First-principles data

According to r2SCAN meta-GGA, the (021) surface of Th2Al2C3 (Pnnm) has a γ_surf of 1.53 J/m^2.

At the r2SCAN meta-GGA level, a (101)-oriented surface of LaYO3 (No. 73) shows a γ_surf of 1.05 J/m^2.

According to r2SCAN+rVV10, a (001)-oriented surface of Ca3Zr2O7 (No. 63) has a γ_surf of 1.32 J/m^2.

According to r2SCAN meta-GGA, a (001)-oriented surface of Zn16Si16Sb31O (No. 5) has a γ_surf of 0.61 J/m^2.

At the r2SCAN meta-GGA level, a (103)-oriented surface of BaCu2In5 (No. 71) shows a γ_surf of 0.58 J/m^2.

At the r2SCAN meta-GGA level, the (21-31) surface of Sc2Ni12P7 (P-6) (no spin) shows a γ_surf of 1.58 J/m^2.

At the r2SCAN meta-GGA level, a (101)-oriented surface of LiBiMgO4 (No. 74) (remark: may be polar) shows a γ_surf of 1.00 J/m^2.

According to r2SCAN meta-GGA, a (01-12)-oriented surface of Zr6CO (No. 155) has a γ_surf of 1.87 J/m^2.

At the r2SCAN meta-GGA level, a (001)-oriented surface of MgNiIn4 (No. 140) (spin-paired calculation) shows a γ_surf of 0.66 J/m^2.

According to r2SCAN meta-GGA, a (031)-oriented surface of ScReAl (No. 74) has a γ_surf of 2.03 J/m^2.

At the r2SCAN meta-GGA level, a (111)-oriented surface of Ni27ZnSi26 (No. 221) (spin-paired calculation) shows a γ_surf of 0.78 J/m^2.

According to r2SCAN+rVV10, a (13-3)-oriented surface of Al5Sb3Te3 (No. 8) (remark: may be polar) has a γ_surf of 0.69 J/m^2.

At the r2SCAN meta-GGA level, a (310)-oriented surface of zircon-type LuAsO4 shows a γ_surf of 0.92 J/m^2.

According to r2SCAN meta-GGA, the (100) surface of ScAl3N4 (Amm2) has a γ_surf of 1.92 J/m^2.

At the r2SCAN meta-GGA level, a (001)-oriented surface of Ta6NbW3 (No. 123) shows a γ_surf of 2.72 J/m^2.

According to r2SCAN meta-GGA, a (001)-oriented surface of Ta3Pd2 (No. 139) has a γ_surf of 1.83 J/m^2.